Formula  Symmetry  System  Theory  Remark  Isotropic ⁸⁷Sr hyperfine coupling constant [MHz]  b(⁸⁷Sr) (hyperfine convention A∥ = a + 2b) [MHz]
antiferrodistortive strontium titanium trioxide  -  iridium-for-titanium substitution, charge +1, spin 1, about C1 symmetry, nucleus: Sr with 12 O at 2.64 to 2.87 Å, 3.4 Å from the atom with the most spin  DD-PBE0 on HSE06 geometries  some of the distortion may be the host's own; the isotropic part lacks core polarization  -0.79  -0.19
hafnium(IV) oxide  Pca2₁  complex formed by a tantalum-for-hafnium substitution and a strontium-for-hafnium substitution, charge 0, spin 1/2, about C1 symmetry, nucleus: Sr with 8 O at 2.31 to 3.05 Å, part of the defect, 2.32 Å from the atom with the most spin  DD-PBE0 on HSE06 geometries  this charge is never the stable one; the electron may be partly the host's own; the isotropic part lacks core polarization  -18.9  -7.11